Relaxed structures from a DFT study of Ga on As's site next to Te on As's site in GaAs (F-43m)

They can include metastable forms and reference structures, such as a clean host or a free molecule. Learned potentials proposed many of the starting structures, and made any amorphous part.

A periodic cell (As126Ga129Te, net moment 1 μB), relaxed in DD-r2SCAN (8.6% exact exchange):
256
Lattice="-11.3151 11.3151 11.3151 11.3151 -11.3151 11.3151 11.3151 11.3151 -11.3151" pbc="T T T"
As 9.871 9.876 -7.085
Ga 8.467 8.468 -5.652
Ga 14.143 8.476 -5.666
Ga 11.205 11.211 -5.553
Ga 8.444 14.147 -5.645
As 12.729 4.243 -4.245
As 4.242 7.07 -4.243
As 9.9 7.069 -4.243
As 7.066 9.899 -4.241
As 12.741 9.878 -4.221
As 9.871 12.742 -4.219
As 7.05 15.561 -4.226
Ga 11.313 2.831 -2.828
Ga 2.847 5.641 -2.821
Ga 8.483 5.656 -2.827
Ga 14.141 5.656 -2.83
Ga 5.655 8.482 -2.825
Ga 11.309 8.469 -2.812
Ga 2.829 11.312 -2.825
Ga 8.467 11.31 -2.81
Ga 5.643 14.144 -2.819
As 12.726 1.422 -1.408
As 4.277 4.222 -1.441
As 9.899 4.243 -1.414
As 15.555 4.245 -1.416
As 1.43 7.06 -1.403
As 7.071 7.07 -1.413
As 12.73 7.064 -1.407
As 4.242 9.9 -1.413
As 9.9 9.9 -1.411
As 1.414 12.727 -1.412
As 7.061 12.733 -1.406
As 4.235 15.56 -1.408
Ga 11.314 0.001 0.001
Ga 8.483 2.83 0.001
Ga 14.141 2.832 0.002
Ga 19.767 2.813 -0.021
Ga 2.783 2.87 -0.035
Ga 5.642 5.66 -0.002
Ga 11.31 5.653 0.005
Ga 16.968 5.658 -0.001
Ga 2.847 8.478 0.016
Ga 8.483 8.485 0.001
Ga 0.005 11.31 0.005
Ga 5.654 11.313 0.005
Ga 11.313 11.314 0.003
Ga 2.827 14.141 0.003
Ga 0.004 16.973 0.002
Ga 2.836 19.79 -0.022
As 12.727 -1.413 1.417
As 4.275 1.434 1.35
As 9.9 1.415 1.414
As 15.554 1.415 1.414
As 21.149 1.376 1.393
Ga 1.499 4.246 1.412
As 7.068 4.246 1.411
As 12.727 4.24 1.417
As 18.382 4.245 1.412
As -1.426 7.08 1.434
As 4.277 7.099 1.436
As 9.899 7.071 1.414
As 1.417 9.896 1.416
As 7.09 9.919 1.414
As -1.411 12.727 1.415
As 4.24 12.728 1.417
As 1.416 15.558 1.414
As -1.415 18.389 1.413
As 1.402 21.2 1.382
Ga -0.199 3.059 2.598
Ga 2.956 -0.093 2.691
Ga 11.317 -2.831 2.83
Ga 8.491 -0.003 2.827
Ga 14.142 0.001 2.83
Ga 19.759 -0.013 2.825
Ga 5.652 2.831 2.826
Ga 11.313 2.826 2.831
Ga 16.965 2.833 2.825
Ga 2.783 5.693 2.788
Ga 8.483 5.657 2.828
Ga 14.141 5.656 2.825
Ga 0.008 8.488 2.845
Ga 5.68 8.508 2.825
Ga 11.313 8.486 2.827
Ga -2.829 11.318 2.83
Ga 2.83 11.31 2.831
Ga 8.496 11.326 2.827
Ga 0.005 14.142 2.826
Ga 5.658 14.142 2.826
Ga -2.828 16.973 2.828
Ga 2.834 16.969 2.823
Ga 0.007 19.794 2.827
As 12.729 -4.245 4.245
As 4.267 -1.431 4.247
As 9.903 -1.416 4.245
As 15.552 -1.418 4.243
As 7.078 1.421 4.237
As 12.728 1.412 4.245
As 18.369 1.411 4.246
Te 1.381 1.459 4.198
As 9.9 4.243 4.243
As 15.554 4.244 4.243
As 4.275 4.307 4.224
As 7.087 7.086 4.243
As 12.726 7.066 4.235
As -1.417 9.906 4.245
As 4.249 9.904 4.246
As 9.905 9.905 4.24
As -4.242 12.731 4.241
As 1.414 12.728 4.24
As 7.073 12.732 4.241
As -1.408 15.559 4.234
As 4.243 15.556 4.241
As 1.416 18.381 4.24
As -1.481 4.264 4.281
As 1.436 7.109 4.269
Ga 5.676 0.007 5.65
Ga -0.001 5.683 5.634
Ga 14.14 8.477 5.646
Ga -2.819 14.145 5.646
Ga 11.32 -5.663 5.662
Ga 8.493 -2.832 5.661
Ga 14.144 -2.833 5.66
Ga 11.317 -0.003 5.661
Ga 16.961 -0.004 5.662
Ga 8.491 2.83 5.661
Ga 14.142 2.828 5.657
Ga 5.686 5.675 5.665
Ga 11.314 5.656 5.656
Ga 16.963 5.659 5.66
Ga -2.831 8.491 5.658
Ga 2.828 8.512 5.68
Ga 8.495 8.492 5.658
Ga 0.001 11.317 5.658
Ga 5.657 11.318 5.656
Ga 2.824 14.143 5.653
Ga -5.661 16.968 5.66
Ga -0.002 16.969 5.658
Ga 5.656 16.97 5.653
Ga 2.956 2.966 5.75
As 12.732 -7.074 7.076
As 4.244 -4.243 7.071
As 9.905 -4.248 7.078
As 7.075 -1.415 7.073
As 12.732 -1.418 7.075
As 4.267 1.411 7.088
As 9.903 1.412 7.074
As 15.552 1.414 7.075
As 7.086 4.247 7.081
As 12.727 4.24 7.07
As 1.402 4.275 7.087
As -1.416 7.075 7.072
As 4.25 7.08 7.074
As 9.903 7.072 7.072
As 15.553 7.072 7.072
As -4.243 9.903 7.071
As 1.413 9.919 7.088
As 7.072 9.901 7.069
As 12.728 9.884 7.053
As -7.066 12.726 7.069
As -1.41 12.732 7.067
As 4.236 12.73 7.066
As 9.898 12.728 7.067
As -4.225 15.559 7.053
As 7.066 15.555 7.067
Ga 8.48 -5.662 8.481
Ga 5.66 -2.829 8.486
Ga 11.323 -2.836 8.493
Ga 2.828 0.009 8.497
Ga 8.493 -0.003 8.489
Ga 0.007 2.83 8.494
Ga 5.68 2.836 8.501
Ga 11.317 2.827 8.489
Ga -2.83 5.66 8.484
Ga 2.836 5.679 8.498
Ga 8.496 5.66 8.493
Ga 14.141 5.654 8.482
Ga -5.655 8.484 8.483
Ga -0.001 8.491 8.485
Ga 5.66 8.49 8.489
Ga 11.314 8.488 8.482
Ga -2.82 11.315 8.48
Ga 2.825 11.327 8.496
Ga 8.484 11.314 8.481
Ga -5.635 14.148 8.464
Ga 5.644 14.144 8.476
As 9.889 -7.092 9.892
As 7.073 -4.245 9.902
As 4.244 -1.413 9.9
As 9.905 -1.421 9.906
As 1.416 1.417 9.907
As 7.082 1.411 9.909
As -1.415 4.245 9.898
As 4.246 4.246 9.9
As 9.906 4.243 9.905
As -4.241 7.071 9.9
As 1.412 7.08 9.906
As 7.074 7.073 9.902
As 12.727 7.066 9.892
As -7.065 9.899 9.892
As -1.412 9.901 9.9
As 4.238 9.901 9.9
As 9.899 9.901 9.898
As -4.228 12.73 9.886
As 7.047 12.722 9.882
Ga 11.266 -5.641 11.299
Ga 2.826 -2.827 11.316
Ga 8.48 -2.824 11.32
Ga 5.656 0.004 11.317
Ga -2.828 2.83 11.315
Ga 2.834 2.834 11.318
Ga 8.493 2.83 11.321
Ga -5.655 5.656 11.313
Ga 0.004 5.656 11.314
Ga 5.66 5.66 11.316
Ga -2.819 8.479 11.312
Ga 2.826 8.49 11.319
Ga 8.485 8.489 11.313
Ga -5.629 11.307 11.298
Ga 5.648 11.312 11.313
As 4.24 -4.242 12.728
As 1.414 -1.413 12.73
As 7.066 -1.409 12.732
As -1.408 1.423 12.729
As 4.243 1.417 12.731
As -4.242 4.243 12.729
As 1.416 4.243 12.729
As 7.073 4.243 12.729
As -7.069 7.072 12.727
As -1.409 7.067 12.73
As 4.235 7.066 12.728
As -4.229 9.892 12.726
As 7.05 9.883 12.726
Ga 5.644 -2.818 14.143
Ga 2.824 0.005 14.145
Ga 0.005 2.832 14.146
Ga 5.658 2.831 14.146
Ga -2.822 5.651 14.143
Ga 2.827 5.655 14.147
Ga -5.635 8.471 14.137
Ga 5.643 8.476 14.143
Ga 8.452 -5.637 14.16
As 7.047 -4.224 15.566
As 4.236 -1.409 15.557
As 1.414 1.417 15.56
As -1.411 4.242 15.56
As 4.24 4.241 15.559
As -4.233 7.064 15.561
As 7.061 7.063 15.554
Ga 0.001 0 16.97
Ga 5.657 0.002 16.969
Ga -2.829 2.827 16.97
Ga 2.83 2.826 16.977
Ga 2.828 -0.022 19.775
Ga 0.008 2.812 19.799
As 1.436 1.388 21.178
Ga -0.001 0.024 22.604

A periodic cell (As126Ga129Te, charge -1), relaxed in DD-r2SCAN (8.6% exact exchange):
256
Lattice="-11.3151 11.3151 11.3151 11.3151 -11.3151 11.3151 11.3151 11.3151 -11.3151" pbc="T T T"
Ga 11.32 8.488 -8.488
Ga 8.487 11.32 -8.488
As 7.112 7.112 -7.084
As 12.731 7.072 -7.072
As 9.916 9.916 -7.075
As 7.071 12.731 -7.072
Ga 11.319 5.66 -5.655
Ga 8.514 8.514 -5.652
Ga 5.659 11.319 -5.655
Ga 5.782 5.782 -5.553
As 7.095 4.232 -4.213
As 4.232 7.095 -4.213
As 9.905 7.075 -4.241
As 15.555 7.068 -4.246
As 7.074 9.905 -4.241
As 7.067 15.556 -4.246
Ga 5.659 2.815 -2.799
Ga 16.973 2.833 -2.827
Ga 2.814 5.66 -2.799
Ga 8.503 5.661 -2.81
Ga 14.141 5.65 -2.835
Ga 5.661 8.504 -2.81
Ga 11.315 8.489 -2.821
Ga 8.489 11.316 -2.821
Ga 5.65 14.141 -2.835
Ga 2.832 16.973 -2.827
As 7.087 1.411 -1.396
As 12.729 1.416 -1.415
As 18.372 1.415 -1.401
As 4.243 4.244 -1.403
As 9.909 4.239 -1.404
As 15.556 4.243 -1.414
As 1.411 7.087 -1.396
As 7.073 7.073 -1.409
As 12.729 7.057 -1.427
As 4.239 9.91 -1.404
As 9.904 9.904 -1.408
As 1.415 12.729 -1.415
As 7.057 12.729 -1.427
As 4.243 15.556 -1.414
As 1.415 18.373 -1.401
Ga 11.312 0.002 -0.002
Ga 16.963 0.007 0.006
Ga 2.819 2.82 -0.005
Ga 8.493 2.826 0.012
Ga 14.14 2.834 0.001
Ga 19.791 2.83 0.006
Ga 5.657 5.657 0.006
Ga 11.316 5.662 0.006
Ga 16.967 5.66 0.004
Ga 2.826 8.494 0.012
Ga 8.489 8.489 0.006
Ga 14.127 8.476 -0.006
Ga 0.001 11.313 -0.002
Ga 5.662 11.316 0.006
Ga 11.313 11.313 0.031
Ga 2.834 14.14 0.001
Ga 8.476 14.127 -0.006
Ga 0.007 16.964 0.006
Ga 5.659 16.967 0.004
Ga 2.83 19.791 0.006
As 7.069 -1.415 1.417
As 12.725 -1.414 1.413
As 18.387 -1.411 1.412
As 4.24 1.413 1.412
As 9.906 1.414 1.422
As 15.55 1.418 1.42
As 1.412 4.241 1.412
As 7.072 4.241 1.417
As 12.731 4.248 1.419
As 18.382 4.244 1.42
As -1.415 7.07 1.417
As 4.241 7.073 1.417
As 9.903 7.074 1.418
As 1.413 9.906 1.422
As 7.074 9.903 1.418
As -1.415 12.726 1.413
As 4.247 12.731 1.419
As 1.418 15.551 1.42
As -1.411 18.387 1.412
As 4.243 18.383 1.42
Ga 5.648 -2.822 2.833
Ga 11.293 -2.821 2.823
Ga 16.968 -2.812 2.828
Ga 2.825 0.001 2.827
Ga 8.48 0.002 2.83
Ga 14.136 0.004 2.826
Ga 0 2.825 2.827
Ga 5.653 2.827 2.826
Ga 11.316 2.834 2.831
Ga 16.967 2.833 2.833
Ga -2.822 5.648 2.833
Ga 2.826 5.654 2.826
Ga 8.486 5.661 2.826
Ga 14.14 5.671 2.834
Ga 0.002 8.481 2.83
Ga 5.66 8.486 2.827
Ga 11.311 8.512 2.828
Ga -2.821 11.294 2.823
Ga 2.834 11.317 2.831
Ga 8.511 11.312 2.828
Ga 0.004 14.136 2.826
Ga 5.671 14.141 2.834
Ga -2.813 16.969 2.828
Ga 2.833 16.968 2.833
As 7.055 -4.229 4.244
As 4.235 -1.408 4.245
As 9.891 -1.41 4.246
As 15.555 -1.407 4.243
As 1.415 1.416 4.243
As 7.068 1.417 4.244
As 12.728 1.416 4.243
As -1.409 4.236 4.245
As 4.235 4.235 4.242
As 9.902 4.248 4.243
As 15.555 4.248 4.243
As -4.23 7.055 4.244
As 1.416 7.069 4.244
As 7.054 7.054 4.241
As 12.727 7.085 4.243
As -1.41 9.891 4.246
As 4.248 9.902 4.243
As 1.416 12.729 4.243
As 7.084 12.728 4.243
As -1.408 15.556 4.243
As 4.248 15.555 4.243
As 12.698 -4.23 4.255
As 9.879 9.88 4.265
As -4.231 12.698 4.255
Ga 8.472 8.472 5.641
Ga 5.659 -5.659 5.66
Ga 2.827 -2.827 5.662
Ga 8.481 -2.833 5.66
Ga 14.143 -2.825 5.65
Ga 0.007 0.008 5.663
Ga 5.655 0.001 5.659
Ga 11.317 -0.001 5.653
Ga -2.827 2.827 5.662
Ga 2.826 2.826 5.66
Ga 8.488 2.832 5.653
Ga 14.142 2.833 5.654
Ga 5.648 5.648 5.652
Ga -5.66 5.659 5.66
Ga 0 5.656 5.659
Ga 11.317 5.67 5.655
Ga -2.833 8.482 5.66
Ga 2.831 8.489 5.653
Ga -0.002 11.317 5.653
Ga 5.67 11.317 5.655
Ga -2.825 14.143 5.65
Ga 2.833 14.142 5.654
As 12.721 -7.051 7.119
As 9.899 -4.245 7.072
As 1.414 -1.413 7.077
As 7.071 -1.415 7.071
As 12.727 -1.418 7.071
As -1.413 1.415 7.077
As 4.24 1.413 7.074
As 9.908 1.416 7.063
As 15.55 1.415 7.066
As 1.412 4.241 7.074
As 7.072 4.243 7.068
As 12.732 4.249 7.067
As -1.415 7.071 7.071
As 4.243 7.072 7.068
As 9.898 7.075 7.072
As 15.555 7.072 7.071
As -4.246 9.899 7.072
As 1.415 9.909 7.063
As 7.075 9.898 7.072
As 12.703 9.889 7.083
As -7.052 12.722 7.119
As -1.418 12.728 7.071
As 4.248 12.732 7.067
As 9.888 12.704 7.083
As 1.414 15.551 7.066
As 7.072 15.555 7.071
Ga 8.481 -5.66 8.488
Ga 5.654 -2.833 8.483
Ga 11.311 -2.834 8.487
Ga 2.826 0.002 8.497
Ga 8.497 -0.001 8.473
Ga 14.142 -0.001 8.485
Ga 0.002 2.827 8.497
Ga 5.662 2.828 8.48
Ga 11.324 2.83 8.477
Ga -2.833 5.654 8.483
Ga 2.827 5.663 8.48
Ga 8.491 5.66 8.478
Ga -5.66 8.481 8.488
Ga -0.002 8.498 8.473
Ga 5.659 8.491 8.478
Ga 11.328 8.477 8.494
Ga -2.834 11.311 8.487
Ga 2.83 11.325 8.477
Ga 8.476 11.329 8.494
Ga -0.002 14.143 8.485
As 9.888 -7.072 9.912
As 7.069 -4.244 9.901
As 4.241 -1.428 9.894
As 9.901 -1.415 9.899
As 1.411 1.412 9.912
As 7.089 1.411 9.879
As -1.428 4.241 9.894
As 4.24 4.241 9.889
As 9.912 4.245 9.89
As -4.245 7.069 9.901
As 1.411 7.089 9.879
As 7.074 7.074 9.896
As -7.072 9.889 9.911
As -1.416 9.901 9.899
As 4.245 9.913 9.89
As 9.897 9.898 9.897
Ga 11.309 -5.659 11.316
Ga 8.485 -2.831 11.315
Ga 5.673 -0.008 11.282
Ga 2.834 2.834 11.321
Ga 8.507 2.823 11.29
Ga -0.009 5.673 11.282
Ga 5.653 5.654 11.293
Ga -2.831 8.486 11.315
Ga 2.823 8.507 11.29
Ga 8.489 8.49 11.311
Ga -5.66 11.31 11.316
Ga 11.313 11.313 11.307
As 9.9 -9.901 12.726
As 4.243 -4.241 12.728
As 1.437 -1.427 12.72
As 7.07 -1.422 12.725
As -1.427 1.437 12.72
As 4.241 1.358 12.685
As -4.241 4.243 12.728
As 1.358 4.241 12.685
As 7.099 4.252 12.7
As -1.423 7.07 12.725
As 4.252 7.099 12.7
As -9.902 9.9 12.726
Ga 5.758 2.701 14.01
Ga 2.7 5.759 14.01
Ga 5.667 -2.844 14.157
Ga 2.788 0.028 14.197
Ga 0.027 2.788 14.197
Ga -2.844 5.668 14.157
As 4.253 -1.438 15.537
Ga 1.376 1.376 15.517
As -1.438 4.254 15.537
Te 4.246 4.246 15.577
Ga 0.031 0.031 16.923
Ga 2.825 -2.809 16.98
Ga 5.622 -0.022 16.976
Ga -2.809 2.826 16.98
Ga -0.022 5.623 16.976
Ga 2.623 2.624 17.073
Ga 2.824 -0.029 19.801
Ga -0.03 2.824 19.801
As 1.409 1.41 21.208

A periodic cell (As126Ga129Te, charge +1), relaxed in r2SCAN:
256
Lattice="-11.3357 11.3357 11.3357 11.3357 -11.3357 11.3357 11.3357 11.3357 -11.3357" pbc="T T T"
As 9.888 9.895 -7.101
Ga 8.481 8.483 -5.661
Ga 14.166 8.495 -5.681
Ga 11.218 11.247 -5.579
Ga 8.45 14.167 -5.65
As 12.751 4.251 -4.253
As 9.919 7.083 -4.252
As 4.251 7.082 -4.248
As 7.078 9.916 -4.248
As 9.888 12.769 -4.227
As 7.06 15.59 -4.232
Ga 11.335 2.835 -2.834
Ga 2.863 5.631 -2.837
Ga 8.503 5.666 -2.833
Ga 14.163 5.669 -2.837
Ga 5.667 8.495 -2.827
Ga 11.327 8.494 -2.826
Ga 2.834 11.333 -2.824
Ga 8.481 11.329 -2.815
Ga 5.651 14.168 -2.821
As 12.749 1.424 -1.411
As 4.302 4.226 -1.45
As 9.92 4.251 -1.417
As 15.577 4.253 -1.42
As 1.458 7.041 -1.373
As 7.089 7.084 -1.416
As 12.752 7.083 -1.415
As 4.251 9.916 -1.414
As 9.919 9.92 -1.415
As 1.417 12.753 -1.414
As 7.074 12.756 -1.409
As 4.243 15.588 -1.41
Ga 2.801 2.867 -0.069
Ga 11.336 0 0.001
Ga 8.505 2.834 -0.001
Ga 14.162 2.836 0.003
Ga 19.774 2.802 -0.012
Ga 5.664 5.67 -0.002
Ga 11.331 5.665 0.003
Ga 16.986 5.667 0.001
Ga 2.863 8.505 0.037
Ga 8.503 8.501 0.002
Ga 14.163 8.505 -0.001
Ga 0.007 11.34 0.008
Ga 5.667 11.334 0.008
Ga 2.833 14.169 0.004
Ga 0.004 17.005 0.003
Ga 2.843 19.824 -0.023
As 12.75 -1.417 1.42
As 4.285 1.441 1.351
As 9.921 1.416 1.418
As 15.577 1.415 1.418
As 21.177 1.372 1.388
As 12.748 4.247 1.421
As 7.089 4.255 1.413
As 18.402 4.251 1.417
As 4.302 7.118 1.442
As 9.92 7.085 1.417
As 15.577 7.088 1.415
As 1.422 9.923 1.423
As 7.108 9.94 1.416
As -1.414 12.753 1.418
As 4.251 12.754 1.419
As 1.42 15.587 1.417
As -1.418 18.422 1.416
As 1.405 21.238 1.383
Ga 1.564 4.213 1.455
As -1.437 7.096 1.472
Ga -0.259 3.092 2.576
Ga 2.957 -0.089 2.688
Ga 8.507 -0.002 2.831
Ga 14.164 -0.003 2.838
Ga 19.786 -0.018 2.837
Ga 5.669 2.842 2.827
Ga 11.333 2.827 2.841
Ga 16.984 2.833 2.835
Ga 2.801 5.737 2.801
Ga 8.505 5.669 2.834
Ga 14.162 5.665 2.832
Ga 5.704 8.533 2.839
Ga 11.335 8.502 2.833
Ga -2.832 11.342 2.836
Ga 2.842 11.339 2.842
Ga 8.516 11.349 2.834
Ga 0.006 14.17 2.831
Ga 5.671 14.17 2.832
Ga -2.833 17.003 2.834
Ga 2.841 17.002 2.83
Ga 0.006 19.828 2.832
Ga 0.023 8.522 2.865
As 7.091 1.424 4.244
Te 1.378 1.502 4.166
As 4.285 4.317 4.227
As 12.749 7.079 4.244
As 9.924 9.925 4.248
As -4.249 12.754 4.248
As 1.417 12.753 4.248
As 7.087 12.756 4.249
As -1.409 15.588 4.241
As 1.418 18.414 4.248
As 4.272 -1.427 4.252
As 9.922 -1.421 4.254
As 15.578 -1.423 4.254
As 12.751 1.407 4.261
As 18.396 1.413 4.255
As -1.494 4.28 4.296
As 9.921 4.25 4.252
As 15.577 4.25 4.253
As 1.441 7.128 4.286
As 7.108 7.102 4.253
As -1.422 9.926 4.256
As 4.261 9.925 4.256
As 4.253 15.585 4.251
Ga 5.667 -5.665 5.664
Ga 8.505 -2.834 5.669
Ga 14.169 -2.844 5.67
Ga 5.684 0.011 5.657
Ga 11.333 -0.012 5.68
Ga 16.987 -0.008 5.676
Ga 8.507 2.837 5.67
Ga 14.164 2.83 5.671
Ga 0 5.697 5.651
Ga 5.7 5.695 5.676
Ga 11.336 5.667 5.669
Ga 16.987 5.667 5.675
Ga -2.837 8.506 5.671
Ga 2.842 8.536 5.698
Ga 8.516 8.511 5.672
Ga 14.166 8.491 5.656
Ga 0.004 11.34 5.67
Ga 5.671 11.342 5.669
Ga -2.82 14.169 5.654
Ga 2.829 14.17 5.664
Ga -5.669 16.995 5.67
Ga -0.002 17 5.667
Ga 2.957 2.98 5.758
As 9.926 -4.263 7.092
As 4.25 -4.248 7.083
As 1.428 -1.424 7.092
As 7.087 -1.418 7.086
As 12.759 -1.435 7.103
As 4.272 1.416 7.095
As 9.922 1.414 7.089
As 15.578 1.414 7.091
As 12.75 4.248 7.085
As 1.405 4.285 7.102
As 7.098 4.255 7.091
As -1.42 7.088 7.087
As 4.26 7.094 7.09
As 9.923 7.085 7.086
As 15.579 7.085 7.087
As -4.25 9.921 7.084
As 1.416 9.938 7.103
As 7.086 9.92 7.083
As 12.752 9.901 7.065
As -7.075 12.748 7.079
As 9.914 12.748 7.078
As -1.411 12.756 7.079
As 4.241 12.753 7.078
As -4.228 15.587 7.064
As 7.079 15.578 7.082
Ga 8.484 -5.662 8.49
Ga 11.33 -2.851 8.519
Ga 5.664 -2.83 8.498
Ga 2.831 0.013 8.509
Ga 8.505 -0.001 8.502
Ga 0.006 2.836 8.512
Ga 5.688 2.844 8.514
Ga 11.338 2.835 8.506
Ga -2.835 5.668 8.501
Ga 2.843 5.691 8.516
Ga 8.511 5.673 8.509
Ga 14.167 5.664 8.5
Ga -5.663 8.496 8.496
Ga 0.001 8.506 8.501
Ga 5.673 8.507 8.507
Ga 11.337 8.502 8.498
Ga -2.82 11.332 8.493
Ga 2.83 11.348 8.513
Ga 8.499 11.332 8.497
Ga -5.632 14.165 8.471
Ga 5.645 14.17 8.492
As 9.899 -7.139 9.908
As 7.08 -4.255 9.923
As 4.25 -1.414 9.916
As 9.926 -1.424 9.931
As 1.418 1.421 9.925
As 7.095 1.414 9.926
As -1.418 4.252 9.917
As 4.255 4.253 9.919
As 9.923 4.251 9.923
As -4.249 7.083 9.918
As 1.414 7.092 9.925
As 7.087 7.086 9.921
As 12.75 7.079 9.912
As -7.075 9.914 9.909
As -1.413 9.917 9.919
As 4.243 9.917 9.918
As 9.916 9.917 9.916
As 7.049 12.738 9.894
As -4.228 12.751 9.902
Ga 11.164 -5.577 11.245
Ga 8.484 -2.822 11.33
Ga -0.002 0.001 11.339
Ga 5.667 0.004 11.333
Ga -2.833 2.834 11.336
Ga 2.841 2.838 11.338
Ga 8.508 2.838 11.341
Ga -5.665 5.666 11.333
Ga 0.004 5.666 11.334
Ga 5.671 5.67 11.338
Ga -2.825 8.495 11.33
Ga 2.831 8.504 11.34
Ga 8.5 8.503 11.335
Ga -5.636 11.328 11.308
Ga 5.651 11.328 11.337
As -4.238 9.913 12.749
As 7.06 9.9 12.749
As 1.416 -1.414 12.752
As 7.079 -1.414 12.761
As -1.409 1.427 12.751
As 4.253 1.417 12.755
As -4.249 4.251 12.752
As 1.42 4.251 12.752
As 7.086 4.252 12.752
As -7.081 7.085 12.75
As -1.412 7.081 12.752
As 4.243 7.078 12.751
Ga 8.438 -5.656 14.202
Ga 5.645 -2.824 14.169
Ga 2.829 0.004 14.169
Ga 0.006 2.837 14.169
Ga 5.671 2.836 14.17
Ga -2.828 5.663 14.166
Ga 2.833 5.664 14.17
Ga -5.648 8.49 14.16
Ga 0.002 8.498 14.169
Ga 5.651 8.489 14.171
As 7.049 -4.226 15.601
As 4.241 -1.41 15.586
As 1.417 1.42 15.586
As -1.414 4.25 15.586
As 4.251 4.249 15.586
As -4.241 7.078 15.59
As 1.416 7.082 15.587
As 7.074 7.077 15.583
Ga 0.004 -0.002 16.999
Ga 5.671 -0.001 16.997
Ga -2.832 2.832 16.998
Ga 2.842 2.826 17.001
Ga 0.007 5.66 17
As 1.422 4.245 18.417
Ga 2.842 -0.03 19.804
Ga 0.023 2.803 19.818
As 1.441 1.382 21.211
Ga 0 0.017 22.642
